First-principles data

| Compound | Symmetry | Case | Functional | Density of states within about 0.4 eV of the Fermi level [states/eV per atom] |
|---|---|---|---|---|
| AuPt<sub>2</sub>Sc<sub>3</sub> | P4/mmm, no. 123 | neutral Sc vacancy (8-fold site), 24-atom host supercell | HSE06 hybrid DFT | 0.446 |
| Hf<sub>2</sub>Sb<sub>3</sub>Sn | P-4m2, no. 115 | - | SCAN | 0.338 |